Calculations on Br bound to the Ti vacancy in TiSi2 (space group Cmcm) (Ti vacancy creation plus Br insertion beside 8 Si, chemical potentials set by Br2 gas and pure titanium) with r²SCAN+rVV10 on rescaled r²SCAN geometries (remark: not checked against measurements) yield a solution energy (without zero-point energy) of 7.07 eV and a solution energy (with zero-point energy from r2SCAN) of 7.09 eV.
Calculations on Sc on Ni's site in NiAl (space group Pm-3m) with optB86b-vdW on r²SCAN geometries (remark: not checked against measurements) yield a solution energy (against bulk Sc and bulk Ni) of 2.03 eV.
Calculations on substitutional W on the Ir site in IrSi (space group Pnma) with r²SCAN (remark: not checked against measurements) yield a solution energy (against bulk W and bulk Ir) of 1.85 eV.
Calculations on interstitial Zn in Ti2CN (space group I41/amd) (an ordered alloy) with RPBE on r²SCAN geometries (remark: not checked against measurements) yield a solution energy (against bulk Zn) of 7.81 eV.
With r²SCAN, we obtain for Br trapped at a vacancy of N in TaN (space group P-6m2) (Br next to 6 Ta and 8 N, including the vacancy's formation, Br taken from HBr with release of H2, removed N referred to the pure element) (remark: not checked against measurements) a solution energy (without zero-point energy) of 8.92 eV and a solution energy (with zero-point energy) of 8.95 eV.
With r²SCAN, we obtain for amorphous Zr2Al2O7 with one added Mo atom (+6 charge state, Fermi level at the middle of the gap, averaged over supercells using the most stable site in each) (remark: not checked against measurements; a learned potential made the glass) a solution energy (against bulk Mo) of 3.41 eV and a solution energy (against a free Mo atom) of -2.21 eV.
Calculations on substitutional Ta on the Al site in ScAl (space group Pm-3m) (Δμi ≤ 0 and vacancy E_f ≥ 0 as the only bounds on the rich limits, no limits from other compounds) with RPBE on r²SCAN geometries (remark: not checked against measurements) yield a solution energy (Sc-rich, Ta from bulk Ta) of -0.32 eV and a solution energy (Al-rich, Ta from bulk Ta) of 0.54 eV.
Calculations on an extra Ag atom in organosilicate glass (SiCOH) with two methyl groups to three Si (charge 0, mean over cells' lowest sites) with r²SCAN+rVV10 on r²SCAN geometries (remark: not checked against measurements; the glass is a bond-switching model) yield a solution energy (against bulk Ag) of 2.67 eV and a solution energy (against a free Ag atom) of -0.50 eV.